Computed values

Task: estimate the MACE-MPA-0 (machine-learned potential) result for TiMo5Ge2 (P-4m2, tetragonal).
Answer: V/N 15 Å³ per atom

Q: What does r2SCAN+rVV10 give for ScCo (Pm-3m, cubic)?
A: The formation enthalpy is -0.3 eV per atom.

Q: What does r²SCAN give for CaPtWO6 (P312, trigonal) (on the lattice of SrPtWO6) (remark: without LO-TO splitting)?
A: The highest optical phonon frequency at Γ is 740 cm-1.

Q: What does TASK give for ScGa5N6 (P-4m2)?
A: The hole conductivity effective mass (directional harmonic mean) is 0.691 m_e.

Q: What does GGA-PBEsol give for LaRuBN (P4/nmm, tetragonal)?
A: The DOS within ~0.2 eV of EF is 0.429 states/eV per atom, the Hill shear modulus is 63.75 GPa, the Hill-averaged Young's modulus is 171.6 GPa, the elastic stiffness constant C11 is 242.5 GPa, the elastic stiffness constant C12 is 185.1 GPa and the elastic stiffness constant C13 is 128.5 GPa.

Q: What does HSE give for SrCdSn2O6 (R3, rhombohedral)?
A: The calculated direct gap Eg,dir is 2.959 eV.

Task: estimate the GGA-PBEsol result for RbYRuH6 (F-43m).
Answer: conduction-band effective mass 0.80 m_e

Q: What does PET-OMat-S (machine-learned potential) give for Sr2BN2I (R-3m, rhombohedral) (remark: without LO-TO splitting)?
A: The highest optical phonon frequency at Γ is 1712 cm-1.

Q: What does GGA-PBEsol give for Ta3AlC2 (P63/mmc) (+1.5% uniaxial strain along [1-100], other dimensions held)?
A: The wavenumber of the lowest-lying optical phonon at the Brillouin zone centre (negative if imaginary) is 48.75 cm-1.

Task: estimate the GGA-PBEsol result for Ba3Lu4O9 (R3, rhombohedral).
Answer: formation enthalpy -3.3 eV per atom

Q: What does HSE give for Ir4Mg4AlB (C2/m, monoclinic)?
A: The calculated band gap Eg is 0.0 eV.

Q: What does DFT-LDA give for BaSrAuSb (F-43m) (remark: without LO-TO splitting)?
A: The highest optical phonon frequency at Γ is 113 cm-1.

Q: What does PET-OMat-S (machine-learned potential) give for TiPtNiAl (F-43m, cubic)?
A: The Hill shear modulus is 14.02 GPa, the Hill-averaged Young's modulus is 40.98 GPa, the elastic stiffness constant C11 is 177.3 GPa, the elastic stiffness constant C12 is 173.2 GPa, the elastic stiffness constant C44 is 37.32 GPa and the VRH Poisson's ratio is 0.461.

Task: estimate the r²SCAN result for AuAsO2 (P21/m) (+1.6% biaxial strain in the (001) plane, other dimensions held).
Answer: n_avg (long-wavelength limit, mean over directions) 2.436

Q: What does PET-OMat-S (machine-learned potential) give for BaCaSbBr (R-3m, rhombohedral) (remark: without LO-TO splitting)?
A: The highest optical phonon frequency at Γ is 179 cm-1.

Q: What does HSE give for SrCdAg5 (I-4m2, tetragonal)?
A: The V/N is 21 Å³ per atom.